With r2SCAN+rVV10, we obtain for a free-standing (-111) slab of monoclinic (P21/c) Hf0.5Zr0.5O2 with 5 cation layers (Hf and Zr in alternate planes, with 1 × (O added as a peroxide) on each face per 44 Å² cell) (remark: not checked against measurements; the k-mesh can miss a band edge) an electron affinity from the bulk band edge for the surface with the higher vacuum level of 3.16 eV and an electron affinity measured from the bulk E_C to the lower of the two surface vacuum levels of 3.13 eV.
Calculations on a free-standing (111) film of 8 cation layers cut from polar orthorhombic (Pca21) HfO2 (polar axis c, with 4 H2O taken up on each face per 45 Å² cell) with one-shot HSE06 on r2SCAN+rVV10 orbitals and geometries (remark: not checked against measurements; some molecules are loosely bound and turn easily; sensitive to the arrangement of H; the k-mesh can miss a band edge) yield an electron affinity χ of the positively poled surface, referenced to the bulk conduction band minimum of -1.20 eV and an electron affinity from the bulk CBM at the negative polar surface of 1.99 eV.
Calculations on a free-standing (011) slab of monoclinic (P21/c) ZrO2 with 8 cation layers (at -3% biaxial strain, bare) with one-shot HSE06 on r2SCAN+rVV10 orbitals and geometries (remark: not checked against measurements; the k-mesh can miss a band edge) yield a depth of the bulk conduction band minimum below the mean vacuum level of the two faces of 2.67 eV.